crystal  space group  system  method  remark  result
PbCd4S5  C2/m  -  r2SCAN+rVV10  -  computed largest energy gap near the Fermi level 0.952 eV; computed highest occupied to lowest unoccupied eigenvalue gap 0.952 eV
HfSn2S5Se  #156  antimony substitutional on selenium, substituted fraction x = 1/4  r2SCAN+rVV10  doubtful  cell spin magnetic moment 0.272 μ_B; maximum local spin moment 0.060 μ_B